First-principles data

With MACE-MPA-0 (machine-learned potential), we obtain for In3AlSbP3 (Pmm2) a mixing energy relative to In3AlP4 and In3AlSb4 in the Pmm2 structure of 27.38 meV atom⁻¹.
With DFT-PBE, we obtain for In3AlSb2P2 (Pmm2, no. 25) a mixing energy relative to In3AlP4 and In3AlSb4 in the Pmm2 structure of 53.43 meV atom⁻¹.